Computed values

HSE06 hybrid DFT gives Co at the Al position in wurtzite aluminum nitride (in its lowest form at each charge) (remark: not checked against measurements) a (+1/0) charge transition level above the VBM at -1.5% hydrostatic volume change of 0.578 eV, a (+1/0) charge transition level above the VBM at +1.5% hydrostatic volume change of 0.550 eV, a Fermi level above E$_{V}$ at which the stable charge state changes between +1 and 0, with -2% biaxial strain in the (001) plane of 0.772 eV, a Fermi level above E$_{V}$ at which the stable charge state changes between +1 and 0, with +2% biaxial strain in the (001) plane of 0.355 eV, an ε(+1/0) − E$_{VBM}$ for the lowest-energy orientation under [100] uniaxial stress at -1% strain of 0.598 eV and an ε(+1/0) − E$_{VBM}$ for the lowest-energy orientation under [100] uniaxial stress at +1% strain of 0.520 eV.
HSE06 hybrid DFT gives a vacancy of As next to interstitial H in zinc-blende AlAs (F-43m) (in its lowest form at each charge) (remark: not checked against measurements) a (+2/0) charge transition level above the VBM at -1.5% hydrostatic volume change of 0.788 eV, a (+2/0) charge transition level above the VBM at +1.5% hydrostatic volume change of 0.974 eV, a thermodynamic transition level +2/0 above the valence band edge for +2% biaxial strain on (001), in the most stable defect orientation of 0.818 eV, an ε(+2/0) − E$_{VBM}$ for the lowest-energy orientation under [110] uniaxial stress at -1% strain of 0.749 eV and an ε(+2/0) − E$_{VBM}$ for the lowest-energy orientation under [110] uniaxial stress at +1% strain of 0.866 eV.
HSE06 hybrid DFT gives Ag at the Al position in sapphire (alumina) (in its lowest form at each charge) (remark: the supercell may bias an open shell's anisotropy; not checked against measurements) a (-1/-2) charge transition level above the VBM at -1.5% hydrostatic volume change of 3.813 eV, a (-1/-2) charge transition level above the VBM at +1.5% hydrostatic volume change of 3.652 eV, a Fermi level above E$_{V}$ at which the stable charge state changes between -1 and -2, with -2% biaxial strain in the (001) plane of 3.928 eV, a Fermi level above E$_{V}$ at which the stable charge state changes between -1 and -2, with +2% biaxial strain in the (001) plane of 3.333 eV, an ε(-1/-2) − E$_{VBM}$ for the lowest-energy orientation under [100] uniaxial stress at -1% strain of 3.793 eV and an ε(-1/-2) − E$_{VBM}$ for the lowest-energy orientation under [100] uniaxial stress at +1% strain of 3.690 eV.
HSE06 hybrid DFT gives a pair made of As at the N position and B at the Ga position in wurtzite gallium nitride (P6$_{3}$mc) (in its lowest form at each charge) (remark: not checked against measurements) a (+1/0) charge transition level above the VBM at -1.5% hydrostatic volume change of 0.640 eV, a (+1/0) charge transition level above the VBM at +1.5% hydrostatic volume change of 0.659 eV, a Fermi level above E$_{V}$ at which the stable charge state changes between +1 and 0, with -2% biaxial strain in the (001) plane of 0.613 eV, a Fermi level above E$_{V}$ at which the stable charge state changes between +1 and 0, with +2% biaxial strain in the (001) plane of 0.594 eV, an ε(+1/0) − E$_{VBM}$ for the lowest-energy orientation under [100] uniaxial stress at -1% strain of 0.578 eV and an ε(+1/0) − E$_{VBM}$ for the lowest-energy orientation under [100] uniaxial stress at +1% strain of 0.617 eV.
HSE06 hybrid DFT gives a vacancy of O next to a vacancy of O in cubic Y2O3 (Ia-3) (in its lowest form at each charge) (remark: the supercell may bias an open shell's anisotropy; not checked against measurements) a (+1/0) charge transition level above the VBM at -1.5% hydrostatic volume change of 4.583 eV, a (+1/0) charge transition level above the VBM at +1.5% hydrostatic volume change of 4.571 eV, a thermodynamic transition level +1/0 above the valence band edge for -2% biaxial strain on (001), in the most stable defect orientation of 4.566 eV, a thermodynamic transition level +1/0 above the valence band edge for +2% biaxial strain on (001), in the most stable defect orientation of 4.509 eV, an ε(+1/0) − E$_{VBM}$ for the lowest-energy orientation under [110] uniaxial stress at -1% strain of 4.599 eV and an ε(+1/0) − E$_{VBM}$ for the lowest-energy orientation under [110] uniaxial stress at +1% strain of 4.572 eV.
HSE06 hybrid DFT gives a pair made of Si at the La position and a vacancy on the O sublattice in A-lanthanum oxide (in its lowest form at each charge) (remark: the supercell may bias an open shell's anisotropy; not checked against measurements) a (+3/+2) charge transition level above the VBM at -1.5% hydrostatic volume change of 3.700 eV, a (+3/+2) charge transition level above the VBM at +1.5% hydrostatic volume change of 3.727 eV, a Fermi level above E$_{V}$ at which the stable charge state changes between +3 and +2, with -2% biaxial strain in the (001) plane of 3.711 eV, an ε(+3/+2) − E$_{VBM}$ for the lowest-energy orientation under [100] uniaxial stress at -1% strain of 3.691 eV and an ε(+3/+2) − E$_{VBM}$ for the lowest-energy orientation under [100] uniaxial stress at +1% strain of 3.711 eV.
HSE06 hybrid DFT gives a pair made of substitutional Al and substitutional Ga in c-silicon (in its lowest form at each charge) (remark: the pair may not be bound) a (-1/-2) charge transition level above the VBM at -1.5% hydrostatic volume change of 0.956 eV, a (-1/-2) charge transition level above the VBM at +1.5% hydrostatic volume change of 0.967 eV, a thermodynamic transition level -1/-2 above the valence band edge for -2% biaxial strain on (001), in the most stable defect orientation of 0.879 eV, an ε(-1/-2) − E$_{VBM}$ for the lowest-energy orientation under [110] uniaxial stress at -1% strain of 0.916 eV and an ε(-1/-2) − E$_{VBM}$ for the lowest-energy orientation under [110] uniaxial stress at +1% strain of 0.948 eV.
HSE06 hybrid DFT predicts that H in an interstitial position in zinc-blende indium phosphide (in its lowest form at each charge) has a (+1/-1) charge transition level above the VBM at -1.5% hydrostatic volume change of 1.275 eV, a thermodynamic transition level +1/-1 above the valence band edge for -2% biaxial strain on (001), in the most stable defect orientation of 1.201 eV and an ε(+1/-1) − E$_{VBM}$ for the lowest-energy orientation under [110] uniaxial stress at -1% strain of 1.255 eV.